Computed values

[r2SCAN+rVV10] amorphous Si85Ge15 oxide (remark: a learned potential made the glass; the cells have voids): harmonic specific heat at 500 K = 0.884 J g⁻¹ K⁻¹, harmonic specific heat at 600 K = 0.941 J g⁻¹ K⁻¹
[r2SCAN+rVV10] a-In6Ge23Se71 (at.%) (remark: a learned potential made the glass): harmonic specific heat at 500 K = 0.307 J g⁻¹ K⁻¹, harmonic specific heat at 600 K = 0.309 J g⁻¹ K⁻¹
[r2SCAN+rVV10] a-Ag18Te82 (at.%) (remark: a learned potential made the glass): harmonic specific heat at 500 K = 0.200 J g⁻¹ K⁻¹, harmonic specific heat at 600 K = 0.200 J g⁻¹ K⁻¹
[r2SCAN+rVV10] a-Si0.42Al0.23Mg0.23Sr0.12O0.7N0.55 (remark: a learned potential made the glass): harmonic specific heat at 500 K = 0.874 J g⁻¹ K⁻¹, harmonic specific heat at 600 K = 0.923 J g⁻¹ K⁻¹
[r2SCAN+rVV10] a-In2O3–HfO2 (85.2 mol% In2O3, 14.8 mol% HfO2) (remark: a learned potential made the glass): harmonic specific heat at 100 K = 0.159 J g⁻¹ K⁻¹, harmonic specific heat at 150 K = 0.230 J g⁻¹ K⁻¹, harmonic specific heat at 200 K = 0.283 J g⁻¹ K⁻¹, harmonic specific heat at 250 K = 0.322 J g⁻¹ K⁻¹, harmonic specific heat at 300 K = 0.349 J g⁻¹ K⁻¹, harmonic specific heat at 400 K = 0.382 J g⁻¹ K⁻¹
[r2SCAN+rVV10] a-B18C5H40Si37 (mass density 1.777 g cm⁻³) (remark: a learned potential made the glass; the alloy has partly unmixed): harmonic specific heat at 500 K = 1.30 J g⁻¹ K⁻¹, harmonic specific heat at 600 K = 1.39 J g⁻¹ K⁻¹
[r2SCAN+rVV10] a-GeO2–Nb2O5–Ta2O5–HfO2 (40 mol% GeO2, 17.3 mol% Nb2O5, 16 mol% Ta2O5, 26.7 mol% HfO2) (remark: a learned potential made the glass): harmonic specific heat at 100 K = 0.157 J g⁻¹ K⁻¹, harmonic specific heat at 150 K = 0.232 J g⁻¹ K⁻¹, harmonic specific heat at 200 K = 0.290 J g⁻¹ K⁻¹, harmonic specific heat at 250 K = 0.334 J g⁻¹ K⁻¹, harmonic specific heat at 300 K = 0.367 J g⁻¹ K⁻¹, harmonic specific heat at 400 K = 0.413 J g⁻¹ K⁻¹
[r2SCAN+rVV10] amorphous Ge38In10Se52 (remark: a learned potential made the glass): harmonic specific heat at 500 K = 0.306 J g⁻¹ K⁻¹, harmonic specific heat at 600 K = 0.308 J g⁻¹ K⁻¹
[r2SCAN+rVV10] amorphous In59Al33Si8 oxide (remark: a learned potential made the glass): harmonic specific heat at 500 K = 0.535 J g⁻¹ K⁻¹, harmonic specific heat at 600 K = 0.556 J g⁻¹ K⁻¹
[r2SCAN+rVV10] a-Ge33As9Te58 (at.%) (remark: a learned potential made the glass): harmonic specific heat at 100 K = 0.186 J g⁻¹ K⁻¹, harmonic specific heat at 150 K = 0.211 J g⁻¹ K⁻¹, harmonic specific heat at 200 K = 0.222 J g⁻¹ K⁻¹, harmonic specific heat at 250 K = 0.227 J g⁻¹ K⁻¹, harmonic specific heat at 300 K = 0.231 J g⁻¹ K⁻¹, harmonic specific heat at 400 K = 0.234 J g⁻¹ K⁻¹
[r2SCAN+rVV10] a-B2O3–Al2O3–BaO (60 mol% B2O3, 21.8 mol% Al2O3, 18.2 mol% BaO) (remark: a learned potential made the glass): harmonic specific heat at 500 K = 0.910 J g⁻¹ K⁻¹, harmonic specific heat at 600 K = 0.977 J g⁻¹ K⁻¹
[r2SCAN+rVV10] a-Ge35As5Se60 (at.%) (remark: a learned potential made the glass): harmonic specific heat at 500 K = 0.319 J g⁻¹ K⁻¹, harmonic specific heat at 600 K = 0.321 J g⁻¹ K⁻¹
[r2SCAN+rVV10] amorphous As38Ge32Te30 (remark: a learned potential made the glass): harmonic specific heat at 500 K = 0.273 J g⁻¹ K⁻¹, harmonic specific heat at 600 K = 0.274 J g⁻¹ K⁻¹
[r2SCAN+rVV10] a-Si64C29O7 (at.%, mass density 2.610 g cm⁻³) (remark: a learned potential made the glass): harmonic specific heat at 500 K = 0.936 J g⁻¹ K⁻¹, harmonic specific heat at 600 K = 0.981 J g⁻¹ K⁻¹
[r2SCAN+rVV10] a-H45Si55 (mass density 2.042 g cm⁻³) (remark: a learned potential made the glass): harmonic specific heat at 100 K = 0.334 J g⁻¹ K⁻¹, harmonic specific heat at 150 K = 0.518 J g⁻¹ K⁻¹, harmonic specific heat at 200 K = 0.683 J g⁻¹ K⁻¹, harmonic specific heat at 250 K = 0.817 J g⁻¹ K⁻¹, harmonic specific heat at 300 K = 0.922 J g⁻¹ K⁻¹, harmonic specific heat at 400 K = 1.07 J g⁻¹ K⁻¹
[r2SCAN+rVV10] amorphous Ta64Nb27Si9 oxide (remark: a learned potential made the glass): harmonic specific heat at 100 K = 0.145 J g⁻¹ K⁻¹, harmonic specific heat at 150 K = 0.214 J g⁻¹ K⁻¹, harmonic specific heat at 200 K = 0.269 J g⁻¹ K⁻¹, harmonic specific heat at 250 K = 0.311 J g⁻¹ K⁻¹, harmonic specific heat at 300 K = 0.342 J g⁻¹ K⁻¹, harmonic specific heat at 400 K = 0.385 J g⁻¹ K⁻¹